compound; symmetry; system; theory; remark; result
HfO2; Pca21; La on Hf's site next to Mg on Hf's site; DFT (r2SCAN); -; "metastable (-/2-) thermodynamic transition level above the valence band edge 0.92 eV; metastable (2-/3-) thermodynamic transition level above the valence band edge 0.90 eV"
α-quartz silicon dioxide; P3_221; arsenic–carbon defect pair (As(Si)–C(O)); DFT (r2SCAN); As_Si–C_O can rearrange into a lower defect; metastable (-/2-) thermodynamic transition level above the valence band edge 6.56 eV